InMn2SbO6 (space group R3, #146) by PET-OMat-S (machine-learned potential) (remark: not the ground state) -> lowest optical phonon frequency at Γ (imaginary shown as negative) 130.5 cm^-1
HfTiAu2 (space group P4mm), at 5 GPa by r²SCAN (remark: without LO-TO splitting) -> highest optical phonon frequency at Γ 266 cm^-1
In3MgBa2 (space group Cm, #8), biaxial ε∥ = -0.75%, (001) plane by SevenNet-l3i5 (machine-learned potential) -> elastic strain energy 0.594 meV/atom, average in-plane stress (tensile positive) -0.378 GPa
MgBa3C4N8 (space group R-3m, #166) by TM -> mean atomic volume 17 Å³/atom
Hf3SSeTe4 (space group P3m1) by BEEF-vdW -> formation energy per atom -1.0 eV atom⁻¹
B4AlP3As2 (space group R3m, #160) by r²SCAN -> mean atomic volume 14 Å³/atom
Al6P2AsSb3 (space group P3m1, #156), biaxial ε∥ = +3%, (11-20) plane by r²SCAN -> lowest optical phonon frequency at Γ (imaginary shown as negative) 38.30 cm^-1
Al2GaB2Sb5 (space group Imm2, #44) by GGA-PBEsol -> Debye characteristic temperature from elastic data 307.1 K